With DFT-r2SCAN, we obtain for the (100) surface of TiCoGeSi [Pmn21] (7.6 Å film) an average nearest-neighbor distance of 2.369 Å, a distance between the top and bottom atomic planes of the slab of 6.214 Å and a shortest interatomic distance d_min of 2.204 Å. With PBEsol+SOC, we obtain for the point defect Er_Sc in thortveitite-type Sc2Ge2O7 [C2/m] (1/6 substitution) (remark: doubtful) a net μ_spin per cell of 2.853 μB, a maximum spin magnetic moment on a single atom of 2.734 μB and a maximum absolute local orbital moment of 3.138 μB. With DFT-HSE06, we obtain for the point defect Cd_Mo in beta-Mn-type Mo3Al2C (1/12 substitution) (remark: doubtful: it includes the strain energy of another functional's geometry) a substitution energy of 2.15 eV. With PET-OMat-S (machine-learned potential), we obtain for the (100) surface of Hf2Au3 [P4/nmm] (3.5 Å film) an E_surf of 1.50 J m⁻².